Simulation summary

Hartree-Fock gives Ga2S2Se (Cc) (biaxial ε_∥ = -3%, (001) plane) a min. optical phonon freq. at Γ (imag. as negative) of 73.67 cm⁻¹.